Formula  System  Theory  Remark  Result
aqueous cleavage of the Si-O bond of Si(OPO(OH)2)(OSiH3)2-OSiH3 (a cluster model of SiO2) by H3PO4  explicit solvation by 3 further H2O, 1 mol dm⁻³ etchant, by an associative mechanism  ωB97M-V/C-PCM//B3LYP-D4  this method missed its lab check; the change with temperature is unreliable  log10 of the Eyring rate per bond in s⁻¹ (80 °C, 1 mol/L of etchant) 5.7
breaking of the Ga-As bond in a cluster model of GaAs, Ga(OH)2(H2O)-AsH2, on reaction with HF in the aqueous phase  1 further explicit water, etchant at 1 M, pathway in which the metal is attacked first by the new group  r2SCAN-D4/SMD//B3LYP-D4  this method missed its lab check; the change with temperature is unreliable; the metal has fewer neighbors than in many solids, so may react far more easily than its film; the metal may hold too few waters; ωB97M-V's barriers on metals are below measured ones  log10 of the Eyring rate per bond in s⁻¹ (80 °C, 1 mol/L of etchant) 3.5
scission of the Si-N bond of Si(OH)3-NHSiH3 (a Si3N4 model cluster) by OH⁻ in aqueous solution  no extra explicit waters, [etchant] = 1 mol/L, by an associative mechanism  PBE0-D3(BJ)/SMD//B3LYP-D4  this method missed its lab check; the change with temperature is unreliable; with so few waters the barrier may be far off; ωB97M-V's Si-N barriers are far below those from measured etch rates  log10 of the Eyring rate per bond in s⁻¹ (80 °C, 1 mol/L of etchant) 2.1
cleavage of the Si–O bond by aqueous OH⁻ in the SiF3-OSi(OH)3 cluster model of SiO2  explicit solvation by 2 further H2O, 1 mol dm⁻³ etchant, by an associative mechanism  ωB97M-V/C-PCM//B3LYP-D4  this method missed its lab check; the change with temperature is unreliable  log10 of the Eyring rate per bond in s⁻¹ (80 °C, 1 mol/L of etchant) 1.3
aqueous cleavage of the In-O bond of In(OH)2(H2O)-OZn(OH)(H2O)2 (a cluster model of an oxide of In, Ga, Zn or Sn, such as IGZO or ITO) by HF with H3O⁺  via initial addition of the incoming ligand to the metal, 1 M etchant as a preformed complex, 3 added explicit waters  LC-ωPBE-D3(BJ)/SMD//B3LYP-D4  this method missed its lab check; the change with temperature is unreliable; the metal has fewer neighbors than in many solids, so may react far more easily than its film; the metal may hold too few waters; ωB97M-V's barriers on metals are below measured ones; forms with a further bridge, which can be much lower, were left out  log10 of the Eyring rate per bond in s⁻¹ (80 °C, 1 mol/L of preassociated etchant) 6.1
aqueous-phase oxidation of In(OH)2(H2O)-PH2 (a model cluster for InP) with H2O2 at the In-P bond  multistep oxidation in 1 M etchant with 3 extra explicit solvent waters  ωB97M-V/C-PCM//B3LYP-D4  this method missed its lab check; the change with temperature is unreliable; B3LYP-D4 and ωB97M-V disagree, so the saddle may be misplaced; probably too high, as this functional overestimates saddles with a long O-O bond; the metal has fewer neighbors than in many solids, so may react far more easily than its film; the metal may hold too few waters; ωB97M-V's barriers on metals are below measured ones  log10 of the Eyring rate per bond in s⁻¹ (80 °C, 1 mol/L of etchant) -6.2
Ge–Ge oxidation in GeH2(GeH3)–GeH3 (Ge cluster model) by HO2⁻(aq)  microsolvated by 2 additional waters, 1 mol/L etchant, concerted oxidation  ωB97M-V/C-PCM//B3LYP-D4  this method missed its lab check; the change with temperature is unreliable; ωB97M-V's barriers for Ge and SiGe are far above those from measured etch rates  log10 of the Eyring rate per bond in s⁻¹ (80 °C, 1 mol/L of etchant) -4.9
breaking of the Zr-O bond by HF(aq) in zirconium silicate modeled as the cluster Zr(OSiH3)2(OH)-OSiH3  3 additional explicit H₂O, etchant at 1 mol L⁻¹, path starting with binding of the new group at the metal center  ωB97M-V/C-PCM//B3LYP-D4  this method missed its lab check; the change with temperature is unreliable; the metal has fewer neighbors than in many solids, so may react far more easily than its film; the metal may hold too few waters; ωB97M-V's barriers on metals are below measured ones; forms with a further bridge, which can be much lower, were left out  log10 of the Eyring rate per bond in s⁻¹ (80 °C, 1 mol/L of etchant) 2.4
breaking of the Ge-O bond in a cluster model of GeO2, Ge(OH)3-OGe(OH)3, on reaction with H3PO4 in the aqueous phase  explicit solvation by 6 further H2O, 1 mol dm⁻³ etchant, by an associative mechanism  r2SCAN-D4/SMD//B3LYP-D4  this method missed its lab check; the change with temperature is unreliable; B3LYP-D4 and ωB97M-V disagree, so the saddle may be misplaced  log10 of the Eyring rate per bond in s⁻¹ (80 °C, 1 mol/L of etchant) 5.9; log10 of the Eyring rate per bond in s⁻¹ (160 °C, 1 mol/L of etchant) 4.7
the aqueous cleavage of the Cd-Te bond of Cd(OH)(H2O)2-TeH (a cluster model of CdTe) by acid hydrolysis with H3O⁺  3 further explicit waters, etchant at 1 mol/L, hydrolysis  r2SCAN-D4/SMD//B3LYP-D4  this method missed its lab check; the change with temperature is unreliable; the metal has fewer neighbors than in many solids, so may react far more easily than its film; the metal may hold too few waters; ωB97M-V's barriers on metals are below measured ones  log10 of the Eyring rate per bond in s⁻¹ (80 °C, 1 mol/L of etchant) 5.4; log10 of the Eyring rate per bond in s⁻¹ (160 °C, 1 mol/L of etchant) 7.2
H3O⁺-assisted cleavage of the Y–O bond by HF in water for the YF2(H2O)-OY(OH)2(H2O) cluster model of Y2O3  via initial addition of the incoming ligand to the metal, 1 M etchant as a preformed complex, 3 added explicit waters  PBE0-D3(BJ)/SMD//B3LYP-D4  this method missed its lab check; the change with temperature is unreliable; the metal has fewer neighbors than in many solids, so may react far more easily than its film; the metal may hold too few waters; ωB97M-V's barriers on metals are below measured ones; forms with a further bridge, which can be much lower, were left out  log10 of the Eyring rate per bond in s⁻¹ (80 °C, 1 mol/L of preassociated etchant) 7.1
the aqueous cleavage of the Hf-O bond of Hf(OH)3-OAl(OH)2(H2O) (a cluster model of doped or mixed HfO2) by H2O2 (keeping its O-O bond)  3 further explicit waters, etchant at 1 mol/L, a path on which the metal first binds the new group  PBE0-D3(BJ)/SMD//B3LYP-D4  this method missed its lab check; the change with temperature is unreliable; the metal has fewer neighbors than in many solids, so may react far more easily than its film; the metal may hold too few waters; ωB97M-V's barriers on metals are below measured ones; forms with a further bridge, which can be much lower, were left out  log10 of the Eyring rate per bond in s⁻¹ (80 °C, 1 mol/L of etchant) 7.0
the aqueous cleavage of the Ge-Ge bond of Ge(OGeH3)(GeH3)2-GeH3 (a cluster model of germanium under its native oxide) by HF2⁻  3 further explicit waters, etchant at 1 mol/L, direct path with no adduct  ωB97M-V/C-PCM//B3LYP-D4  this method missed its lab check; the change with temperature is unreliable; ωB97M-V's barriers for Ge and SiGe are far above those from measured etch rates  log10 of the Eyring rate per bond in s⁻¹ (80 °C, 1 mol/L of etchant) -9.1
the aqueous cleavage of the Si-O bond of Si(CH3)2-O in the ring Si(CH3)2O(SiH2O)3 (a cluster model of a low-k organosilicate) by F⁻  3 further explicit waters, etchant at 1 mol/L, associative path  LC-ωPBE-D3(BJ)/SMD//B3LYP-D4  this method missed its lab check; the change with temperature is unreliable  log10 of the Eyring rate per bond in s⁻¹ (80 °C, 1 mol/L of etchant) -2.2
Hf-N bond breaking by aqueous HCl etchant on surface-oxidized Hf nitride (surface cluster model HfF3-NH2)  via initial addition of the incoming ligand to the metal, 1 M etchant as a preformed complex, 3 added explicit waters  ωB97M-V/C-PCM//B3LYP-D4  this method missed its lab check; the change with temperature is unreliable; the metal has fewer neighbors than in many solids, so may react far more easily than its film; the metal may hold too few waters; ωB97M-V's barriers on metals are below measured ones  log10 of the Eyring rate per bond in s⁻¹ (80 °C, 1 mol/L of preassociated etchant) 7.0
aqueous cleavage of the Si-O bond of SiH(SiH3)2-OH (a cluster model of silicon) by water (helped by H3PO4)  explicit solvation by 3 further H2O, 1 mol dm⁻³ etchant, by an associative mechanism  ωB97M-V/C-PCM//B3LYP-D4  this method missed its lab check; the change with temperature is unreliable  log10 of the Eyring rate per bond in s⁻¹ (80 °C, 1 mol/L of etchant) 1.5; log10 of the Eyring rate per bond in s⁻¹ (160 °C, 1 mol/L of etchant) 1.9
aqueous H2O2 oxidation, with HCl participating, of the Ge–Si bond in a cluster mimicking SiGe (Ge(OH)3-SiH3)  3 extra waters included explicitly, relative to the preassociated etchant at 1 M, multistep oxidation path  ωB97M-V/C-PCM//B3LYP-D4  this method missed its lab check; the change with temperature is unreliable; ωB97M-V's barriers for Ge and SiGe are far above those from measured etch rates  log10 of the Eyring rate per bond in s⁻¹ (80 °C, 1 mol/L of preassociated etchant) -0.7
Ge(GeH3)2(OH)-GeH3 as a germanium cluster model, Ge-Ge bond oxidized by H2O2(aq) with HCl(aq)  3 extra explicit H2O, preassociated etchant at 1 mol/L, concerted oxidation  ωB97M-V/C-PCM//B3LYP-D4  this method missed its lab check; the change with temperature is unreliable; ωB97M-V's barriers for Ge and SiGe are far above those from measured etch rates  log10 of the Eyring rate per bond in s⁻¹ (80 °C, 1 mol/L of preassociated etchant) -7.6
Si–O bond cleavage in Si(OH)F2-OH by H2O in the aqueous phase  associative mechanism, in pure water, 3 extra water molecules treated explicitly  DLPNO-CCSD(T)/CBS//B3LYP-D4 plus ωB97M-V/SMD solvation  this method missed its lab check; the change with temperature is unreliable  log10 of the Eyring rate per bond in s⁻¹ (80 °C, in pure water) 5.7; log10 of the Eyring rate per bond in s⁻¹ (160 °C, in pure water) 5.3
aqueous cleavage of the Al-N bond of Al(OH)2(H2O)-NHAl(OH)2(H2O) (a cluster model of AlN) by NH2OH (by its O)  3 additional explicit H₂O, etchant at 1 mol L⁻¹, path starting with binding of the new group at the metal center  ωB97M-V/C-PCM//B3LYP-D4  this method missed its lab check; the change with temperature is unreliable; the metal has fewer neighbors than in many solids, so may react far more easily than its film; the metal may hold too few waters; ωB97M-V's barriers on metals are below measured ones; forms with a further bridge, which can be much lower, were left out  log10 of the Eyring rate per bond in s⁻¹ (80 °C, 1 mol/L of etchant) 4.4
the aqueous oxidation of the Si-H bond of SiH2(SiH3)-H (a cluster model of silicon) by H2O2 with NH3  3 further explicit waters, etchant at 1 mol/L, its parts already together, multistep oxidation  LC-ωPBE-D3(BJ)/SMD//B3LYP-D4  this method missed its lab check; the change with temperature is unreliable  log10 of the Eyring rate per bond in s⁻¹ (80 °C, 1 mol/L of preassociated etchant) -8.0
scission of the Sn-O linkage in Sn(OH)3-OSn(OH)2CH3, a cluster model for a tin-oxo photoresist, by the HF2⁻ anion in water  3 additional explicit H₂O, etchant at 1 mol L⁻¹, path starting with binding of the new group at the metal center  LC-ωPBE-D3(BJ)/SMD//B3LYP-D4  this method missed its lab check; the change with temperature is unreliable; the metal has fewer neighbors than in many solids, so may react far more easily than its film; the metal may hold too few waters; ωB97M-V's barriers on metals are below measured ones; forms with a further bridge, which can be much lower, were left out  log10 of the Eyring rate per bond in s⁻¹ (80 °C, 1 mol/L of etchant) 5.7
aqueous H2O2 oxidation, with HF participating, of the Si–Ge bond in a cluster mimicking SiGe (SiH(GeH3)(OH)-GeH3)  3 extra waters included explicitly, relative to the preassociated etchant at 1 M, multistep oxidation path  ωB97M-V/C-PCM//B3LYP-D4  this method missed its lab check; the change with temperature is unreliable; ωB97M-V's barriers for Ge and SiGe are far above those from measured etch rates  log10 of the Eyring rate per bond in s⁻¹ (80 °C, 1 mol/L of preassociated etchant) -0.5
breaking of the Si-O bond in a cluster model of SiO2, Si(OSiH3)F2-OSiH3, on reaction with HF in the aqueous phase  explicit solvation by 2 further H2O, 1 mol dm⁻³ etchant, by an associative mechanism  ωB97M-V/C-PCM//B3LYP-D4  this method missed its lab check; the change with temperature is unreliable  log10 of the Eyring rate per bond in s⁻¹ (80 °C, 1 mol/L of etchant) 3.3
cleavage of the Zn–Se bond by aqueous OH⁻ in the Zn(OH)(H2O)2-SeH cluster model of ZnSe  hydrolytic pathway, 1 M etchant, 3 added explicit waters  PBE0-D3(BJ)/SMD//B3LYP-D4  this method missed its lab check; the change with temperature is unreliable; the metal has fewer neighbors than in many solids, so may react far more easily than its film; the metal may hold too few waters; ωB97M-V's barriers on metals are below measured ones  log10 of the Eyring rate per bond in s⁻¹ (80 °C, 1 mol/L of etchant) 6.0
wet-etch cleavage of the Sn–O linkage of Sn(OH)3–OIn(OH)2(H2O) by HF2⁻ in water, a cluster model of an oxide of In, Ga, Zn or Sn such as IGZO or ITO  3 additional explicit H₂O, etchant at 1 mol L⁻¹, path starting with binding of the new group at the metal center  LC-ωPBE-D3(BJ)/SMD//B3LYP-D4  this method missed its lab check; the change with temperature is unreliable; the metal has fewer neighbors than in many solids, so may react far more easily than its film; the metal may hold too few waters; ωB97M-V's barriers on metals are below measured ones; forms with a further bridge, which can be much lower, were left out  log10 of the Eyring rate per bond in s⁻¹ (80 °C, 1 mol/L of etchant) 2.4
breaking of the Al-O bond in a cluster model of Al2O3, AlCl2(H2O)-OAl(OH)2(H2O), by aqueous H2O2 along a pathway that preserves the latter's O-O bond  3 additional explicit H₂O, etchant at 1 mol L⁻¹, path starting with binding of the new group at the metal center  PBE0-D3(BJ)/SMD//B3LYP-D4  this method missed its lab check; the change with temperature is unreliable; the metal has fewer neighbors than in many solids, so may react far more easily than its film; the metal may hold too few waters; ωB97M-V's barriers on metals are below measured ones; forms with a further bridge, which can be much lower, were left out  log10 of the Eyring rate per bond in s⁻¹ (80 °C, 1 mol/L of etchant) 4.0
cleavage of the Si–O bond in the Ga silicate model cluster Si(OH)3-OGa(OH)2(H2O) by aqueous H3PO4  explicit solvation by 3 further H2O, 1 mol dm⁻³ etchant, by an associative mechanism  LC-ωPBE-D3(BJ)/SMD//B3LYP-D4  this method missed its lab check; the change with temperature is unreliable; the metal has fewer neighbors than in many solids, so may react far more easily than its film; the metal may hold too few waters; forms with a further bridge, which can be much lower, were left out  log10 of the Eyring rate per bond in s⁻¹ (80 °C, 1 mol/L of etchant) 3.6; log10 of the Eyring rate per bond in s⁻¹ (160 °C, 1 mol/L of etchant) 3.3
SiGe etching by aqueous HF2⁻ plus NH4⁺ (cluster SiH(GeH3)2-GeH3, Si-Ge bond broken)  3 more waters included explicitly, 1 mol dm⁻³ etchant with its components already associated, proceeds associatively  r2SCAN-D4/SMD//B3LYP-D4  this method missed its lab check; the change with temperature is unreliable; ωB97M-V's barriers for Ge and SiGe are far above those from measured etch rates  log10 of the Eyring rate per bond in s⁻¹ (80 °C, 1 mol/L of preassociated etchant) -3.1
SiF3–CH3 + F⁻(aq) (Si–C cleavage, low-k OSG cluster model)  no extra explicit waters, [etchant] = 1 mol/L, by an associative mechanism  r2SCAN-D4/SMD//B3LYP-D4  this method missed its lab check; rough, as its top isn't a saddle; B3LYP-D4 and ωB97M-V disagree, so the saddle may be misplaced; with so few waters the barrier may be far off  log10 of the Eyring rate per bond in s⁻¹ (25 °C, 1 mol/L of etchant) -29.3
breaking of the Al-N bond in a cluster model of AlN, AlF2(H2O)-NHAl(OH)2(H2O), on reaction with HCl in the aqueous phase  via initial addition of the incoming ligand to the metal, 1 M etchant as a preformed complex, 3 added explicit waters  PBE0-D3(BJ)/SMD//B3LYP-D4  this method missed its lab check; the change with temperature is unreliable; the metal has fewer neighbors than in many solids, so may react far more easily than its film; the metal may hold too few waters; ωB97M-V's barriers on metals are below measured ones; forms with a further bridge, which can be much lower, were left out  log10 of the Eyring rate per bond in s⁻¹ (80 °C, 1 mol/L of preassociated etchant) 3.5
F⁻-induced Ti–N scission under aqueous conditions in the TiF3-NH2 cluster model of an oxidized titanium nitride surface  3 additional explicit H₂O, etchant at 1 mol L⁻¹, path starting with binding of the new group at the metal center  PBE0-D3(BJ)/SMD//B3LYP-D4  this method missed its lab check; the change with temperature is unreliable; the metal has fewer neighbors than in many solids, so may react far more easily than its film; the metal may hold too few waters; ωB97M-V's barriers on metals are below measured ones  log10 of the Eyring rate per bond in s⁻¹ (80 °C, 1 mol/L of etchant) 7.2